{"compound": "SnSi3Ge6", "space_group": "Cm", "system": "+1.12% shear strain between [010] and [100]", "method": "PBEsol", "remark": "without LO-TO splitting", "highest zone-center phonon [cm-1]": 392}